DFT results

NaGaO2 (sodium gallium oxide) (I-42d, #122), (100) biaxial strain, ε = -2% | HSE06 | computed minimum direct band gap 4.566 eV